rev-vdW-DF2 gives the band of the Si-O stretch of O bonded to Hf and Si (mixed with the Hf-O stretch of O bonded to Hf and Si; one mode per cell) at the reacting site after the step O-H* + HfBr4 → O-HfBr3* + HBr on α-cristobalite SiO2(101) with 4.9 single silanols per nm² (1.6 nm² cell) (remark: such values missed their lab check in r2SCAN+rVV10; the product may have lower forms) a harmonic vibrational wavenumber ν̃ of 993 cm⁻¹.

rev-vdW-DF2 gives the band of the symmetric stretch of H bonded to B and Si (mixed with the antisymmetric stretch of H bonded to B and Si; one mode per cell) at the reacting site after the step B2H6(g) → BH3* + BH3(g) (at the two atoms of one dimer (bare Si and bare Si)) on otherwise H-covered Si(001)-2×1 (2.4 nm² cell) (remark: the product may have lower forms) a harmonic vibrational wavenumber ν̃ of 1657 cm⁻¹.

RPBE at r²SCAN's lattice predicts that Ba on Hf's site next to interstitial H in monoclinic HfO2 (P21/c) (charge -3, C1 symmetry, local vibrational mode: the highest of 3) (remark: may depend on the cell's size and k-points) has an ω_harm of 1323 cm⁻¹.

HSE06 at r²SCAN's lattice predicts that a hydrogen–titanium defect pair (H_i–Ti_Si) in beta-silicon nitride (charge 0, Cs symmetry, local vibrational mode: the 3rd highest of 3, mostly of atoms other than the defect's H, in a phonon gap) (remark: its lab check passed, but had no case like this) has an ω_harm of 793 cm⁻¹.

r2SCAN meta-GGA gives a hydrogen–carbon defect pair (H_i–C_Al) in α-alumina (No. 167) (charge +2, C1 symmetry, local vibrational mode: the 4th highest of 6, a bend or wag of H across its bond to O) (remark: may depend on the cell's size and k-points) an ω_harm of 1315 cm⁻¹, an ω_harm (defect H → D) of 966 cm⁻¹ and a harmonic LVM frequency with one ¹⁶O located 1.01 Å from the defect H replaced by ¹⁸O of 1312 cm⁻¹.

r²SCAN+rVV10 gives a gain peak (mostly the antisymmetric stretch of H bonded to two Si) in the infrared difference spectrum (after less before, reacting groups only, field normal to the surface, 20 cm-1 line width) of the step Cl* + H* → HCl(g) (with both atoms from the first of two neighbouring top atoms that aren't dimerised (SiH-Cl and SiH-H); each site atom also has an outer H) on otherwise H-covered Ge(001)-2×1, with its top layer of Si (2.6 nm² supercell) (remark: the product may have lower forms) a harmonic vibrational wavenumber ν̃ of 1618 cm⁻¹.